DFT results

Cs2Sn5S11 in P1 by DFT-HSE06 → calculated band gap 2.3 eV
Ta10O7 in I4/mmm by DFT-PBE → calculated band gap 0.0 eV